Calculated properties

otherwise H-covered Si(110), reaction SiH4(g) → SiH3* + H* (dissociative adsorption) at two top atoms that face each other across a trough (bare Si and bare Si), 1.25 nm² cell by HSE06-D3(BJ)//r2SCAN+rVV10 (remark: r2SCAN+rVV10 missed its lab check on barriers; a barrierless path may exist) => activation barrier relative to the adsorbed state 0.12 eV, transition-state energy relative to the separated reactants -0.16 eV, reverse activation barrier Ea(rev) 2.35 eV, overall reaction barrier, maximum energy rise from any state to a subsequent state 0.12 eV
(111) surface of germanium with every outermost atom terminated by a single hydrogen atom, etch step (*Ge)SiH2F → *GeH + SiHF(g) (SiHF leaving), computational cell spanning 1.25 nm² in the surface plane by HSE06-D3(BJ)//r2SCAN+rVV10 with a CCSD(T) cluster correction (remark: r2SCAN+rVV10 missed its lab check on barriers; the products lie above the transition state; the saddle covers only part of the step) => E_act 2.19 eV, effective activation energy Ea,eff (largest rise from any state to any subsequent state, desorption included) 2.52 eV
hydroxylated α-quartz SiO2(0001) with 9.7 geminal silanols per nm², etch step (*O)2SiF2 + HF(g) + NH3(g) → (*O)SiF3 + *OH + NH3(g) (HF breaking the Si-O back bond, with NH3 as the proton's relay), simulation cell with a 1.44 nm² cross-section parallel to the surface by rev-vdW-DF2//r2SCAN+rVV10 (remark: r2SCAN+rVV10 missed its lab check on barriers; a barrierless path may exist; a higher saddle may lie on the way; the saddle covers only a later part of the step) => activation barrier relative to the adsorbed state 1.17 eV, transition-state energy relative to the separated reactants -0.35 eV
β-Si3N4(0001) functionalized with 6.0 NH2 and 6.0 NH per square nanometer, reaction N-Ta(NtBu)(NEt2)2* + N2H4 → N-Ta(NtBu)(NEt2)(NHNH2)* + HNEt2 (co-reactant's ligand exchange; following N-H* + Ta(NtBu)(NEt2)3 → N-Ta(NtBu)(NEt2)2* + HNEt2; the grafted Ta is bonded to one NH of the surface), calculated in a cell of 1.50 square nanometers by rev-vdW-DF2//r2SCAN+rVV10 (remark: r2SCAN+rVV10 missed its lab check on barriers; a higher saddle may lie on the way) => energy barrier relative to the adsorbed reactants 0.94 eV, transition-state energy relative to the separated reactants 0.46 eV, E(TS) − E(adsorbed products) 0.43 eV
otherwise H-passivated Si(110) surface, reaction C2H2(g) → C2H2* (addition to dangling bonds; one C atom bonds to each site) at two top atoms that face each other across a trough (bare Ge and bare Ge), cell cross-section 1.25 nm² parallel to the surface by rev-vdW-DF2//r2SCAN+rVV10 (remark: r2SCAN+rVV10 missed its lab check on barriers; a lower path may exist) => activation barrier relative to the adsorbed state 0.07 eV, transition-state energy relative to the separated reactants -0.07 eV, reverse activation barrier Ea(rev) 2.06 eV, overall reaction barrier, maximum energy rise from any state to a subsequent state 0.07 eV
amorphous Ta2O5 with a surface OH concentration of 4.7 per nm², reaction O-H* + O-AlMe(OiPr)* → (O)2Al(OiPr)* + CH4 (later ligand exchange; following O-H* + AlMe2(OiPr) → O-AlMe(OiPr)* + CH4; the grafted Al is bonded to one O and one OH of the surface), cell cross-section 1.27 nm² parallel to the surface by RPBE//r2SCAN+rVV10 (remark: r2SCAN+rVV10 missed its lab check on barriers; may be largely strain; one patch of a glass that a learned potential made) => ΔE‡ 0.93 eV, reverse activation barrier measured from the adsorbed final state 1.53 eV
otherwise unpassivated InN(11-20) surface, reaction H2(g) + Cl* → H* + HCl(g) (exchange with a surface group; the molecule's H atom bonds to the surface group's Cl atom, and the rest of the molecule stays on the surface) at a surface In atom, neighbouring N capped by H, 1.40 nm² simulation cell by rev-vdW-DF2//r2SCAN+rVV10 (remark: not checked against measurements; the saddle covers only part of the step) => activation barrier relative to the adsorbed state 0.69 eV, transition-state energy relative to the separated reactants 0.59 eV, Ea,overall incl. desorption (largest energy increase from any state to a later one) 1.28 eV
otherwise unpassivated GaSb(110) surface, reaction Cl* + H* → HCl(g) (recombinative desorption) at two top atoms that face each other across a trough (Ga-Cl and Sb-H), cell cross-section 1.58 nm² parallel to the surface by RPBE//r2SCAN+rVV10 (remark: r2SCAN+rVV10 missed its lab check on barriers) => ΔE‡ 0.47 eV, reverse activation barrier measured from the adsorbed final state 0.09 eV, Ea,overall incl. desorption (largest energy increase from any state to a later one) 0.47 eV
fluorinated bixbyite In2O3(111), with 3.4 F per nm², ligand transfer F* + Si(CH3)4 → CH3* + SiF(CH3)3, which hands CH3 to a top In atom (originally bonded to 3 O and 3 F), 1.78 nm² cell by rev-vdW-DF2//r2SCAN+rVV10 (remark: r2SCAN+rVV10 missed its lab check on barriers; the reagent may bind far more strongly at the surface's O) => activation barrier relative to the adsorbed state 1.57 eV, Ea,overall (largest rise from any state to a later one, incl. desorption) 1.57 eV
hydroxylated monoclinic HfO2(-111) with 2.3 terminal and 2.3 bridging OH/nm², reaction O-H* + InMe3 → O-InMe2* + CH4 (first ligand exchange), cell cross-section 1.31 nm² parallel to the surface by ωB97M-V//r2SCAN+rVV10 (remark: r2SCAN+rVV10 missed its lab check on barriers) => activation barrier relative to the adsorbed state 0.85 eV, transition-state energy relative to the separated reactants -0.56 eV, reverse activation barrier measured from the adsorbed final state 1.52 eV, Ea,overall incl. desorption (largest energy increase from any state to a later one) 0.85 eV